Task: estimate the r²SCAN+rVV10 result for the reaction O-Zr(NEtMe)3* + O3 → O-Zr(NEtMe)2(NMeCHMe-OOOH)* (oxidant's insertion; following O-H* + Zr(NEtMe)4 → O-Zr(NEtMe)3* + HNEtMe; the grafted Zr is bonded to one O and one OH of the surface) on α-cristobalite SiO2(101) with 4.9 single silanols per nm² (1.63 nm² cell) (remark: an electron probably moves on adsorption; its electronic state is in doubt; the surface has already gained unpaired spins).
Answer: zero-point correction to E_a from the adsorbed state -0.13 eV and zero-point energy correction to the adsorption energy before reaction 0.06 eV